DFT results

Crystal & Symmetry & Theory & Remark & Surface energy [J/m²] \\
\hline
Zr₂N (301) surface & P4₂/mnm, no. 136 & DFT (PBEsol) & - & 2.32 \\
Lu₇Bi₈AlO₃₂ (111̄) surface & C2, no. 5 & r2SCAN meta-GGA & may be polar & 0.95 \\
MnBe₂Si (112̄3) surface & R3m, no. 160 & r2SCAN meta-GGA & - & 1.43 \\
ScAsTe (102) surface & Pnma, no. 62 & r2SCAN meta-GGA & may be polar & 0.59 \\